Calculated properties

CuRh in #51 | MACE-MPA-0 (machine-learned potential) | atomic volume 13.2 Å³/atom